RPBE//rev-vdW-DF2 predicts that cyclo[C(C(C)(CH₃))CHCHC(CH₂)CHCH] adsorbate on the (101̄1) surface of ruthenium (remark: the same calculation in rev-vdW-DF2 missed its lab check) has a formation energy (against CH4(g) and H2(g)) of 10.57 eV.
DD-PBE0 gives substitutional N on the O site in amorphous In-Zn-O (In:Zn = 1:3) (mean across sites) (remark: a learned potential made the glass; not checked against measurements, and a related check on crystals missed) a transition level below conduction band (+1/-1) of 0.94 eV and a transition level above valence band (+1/-1) of 1.82 eV.
transition-state theory on rev-vdW-DF2//r²SCAN+rVV10 predicts that the reaction O-H* + O-WF5* → (O)2WF4* + HF (later ligand exchange; following O-H* + WF6 → O-WF5* + HF; the grafted W is bonded to one O of the surface) on amorphous SiO2 with 4.1 OH per nm² (1.45 nm² cell) (remark: r2SCAN+rVV10 missed its lab check on barriers; one patch of a glass that a learned potential made) has a log10 of the rate constant of crossing the barrier in s⁻¹ (100 °C) of -1.8, a log10 of the rate constant of crossing the barrier in s⁻¹ (200 °C) of 0.8, a log10 of the rate constant of crossing the barrier in s⁻¹ (300 °C) of 2.4 and a log10 of the rate constant of crossing the barrier in s⁻¹ (400 °C) of 3.6.
DFT (r2SCAN) gives an O atom (bonded to 2 In and 1 Ga; to 2 In, 1 Ga and 1 Zn without the defect; 3.16 Å from the defect) at an O vacancy holding one H (charge +1; as H on metal; the missing O was bonded to 1 In, 1 Ga and 2 Zn; nearest metals Zn at 1.7 Å, Zn at 1.8 Å, Ga at 2.1 Å, In at 3.0 Å and Zn at 3.2 Å) in amorphous InGaZnO₄ generated with a cooling rate of 3 K/ps (remark: such values missed their lab check; a learned potential made the glass; includes a lasting rearrangement of the glass) a quadrupole coupling C_Q of ¹⁷O of 4.65 MHz and a field-gradient asymmetry η of 0.41.
DFT (r2SCAN) predicts that a Ga atom (neighbours O at 1.81 and 1.89 Å; H at 1.58 and 1.62 Å; nearest metal Ga at 3.03 Å; 1.58 Å from the defect) at an O vacancy holding two H (charge 0; as two H on metals; the missing O was bonded to 2 In, 1 Ga and 1 Zn; nearest metals In at 1.8 Å, Ga at 2.1 Å, Zn at 2.4 Å, In at 2.4 Å and In at 3.4 Å) in a-In–Ga–Zn–O with cation ratio In:Ga:Zn = 2:3:1 (remark: not checked against measurements; a learned potential made the glass; with the core hole its sign may differ) has an initial-state Ga 1s binding-energy shift (relative to its element's mean in the defect-free film) of 0.30 eV and an initial-state Ga 1s binding-energy shift (relative to the same atom without the defect) of 0.47 eV.
r²SCAN+rVV10 gives an O dangling bond (backed by three Hf) near the interface of amorphous HfO₂ on monolayer MoS₂ (1.5 Å deep in a-HfO₂, measured from interface 2) (remark: one site in one model; shallow levels aren't counted; the defect moves or rebonds away from this site) a stable charge with the Fermi level at the VBM of monolayer MoS2 of 1 e and a stable charge with the Fermi level at the CBM of monolayer MoS2 of -1 e.
a collision-limit estimate on r²SCAN-D4//PBE0-D3(BJ) gives the gas-phase reaction [InMe2(NEt2)]2 → 2 InMe2(NEt2) (remark: not checked against measurements) a log10 of an upper bound on the high-pressure rate constant in s⁻¹ (200 °C) of -1.2, a log10 of an upper bound on the high-pressure rate constant in s⁻¹ (300 °C) of 2.4 and a log10 of an upper bound on the high-pressure rate constant in s⁻¹ (400 °C) of 5.0.
hybrid DFT (HSE06) predicts that a substitutional Ag atom in c-elemental silicon (charge -2, spin 1/2, about C1 symmetry, nucleus: Ag with 4 Si at 2.40 to 2.44 Å, part of the defect, 2.44 Å from the atom with the most spin) (remark: transition-metal guests' couplings missed their lab check; the orbital term is left out, and may be large) has an axial ¹⁰⁷Ag hyperfine coupling b (A∥ = a + 2b) of -17.1 MHz.